Simulation summary

amorphous indium gallium zinc oxide with an atomic ratio of In:Ga:Zn = 2:3:1, O atom (bonded to 2 In, 1 Ga and 1 Zn; 3.21 Å from the defect) at an O vacancy holding one H (charge -1; as H on metal; the missing O was bonded to 1 In and 2 Ga; nearest metals Ga at 2.0 Å, In at 2.1 Å, Ga at 2.2 Å, Ga at 2.6 Å and Ga at 3.4 Å)
functional: HSE06 on r2SCAN geometries
remark: such values missed their lab check; a learned potential made the glass; it may ionize in a larger cell; metals trap two of the electrons, and in HSE06 such forms are almost never as stable as charge +1
quadrupole coupling C_Q of ¹⁷O: -3.56 MHz